{"compound": "CoNi3", "space_group": "I4/mmm", "system": "+3% uniaxial strain along [001]", "method": "MACE-MPA-0 (machine-learned potential)", "elastic strain energy [meV atom⁻¹]": 6.195, "uniaxial normal stress (compression negative) [GPa]": 6.223}
{"compound": "Hg2ZnTe3", "space_group": "Imm2", "system": "+0.75% (010) biaxial strain", "method": "PET-OMAD-S+D3(BJ) (machine-learned potential)", "minimum optical phonon frequency ω_min at the Γ point (imaginary modes negative) [cm⁻¹]": 16.99}
{"compound": "lanthanum lutetium oxide (LaLuO3)", "space_group": "P3m1", "method": "MACE-MPA-0+D3(BJ) (machine-learned potential)", "C11 [GPa]": 190.4, "C12 [GPa]": 158.8, "C13 [GPa]": 91.82, "C33 [GPa]": 173.7, "C44 [GPa]": 65.33}
{"compound": "Ga5AsSb4", "space_group": "R3m", "method": "WC", "atomic volume [A^3/atom]": 28.0}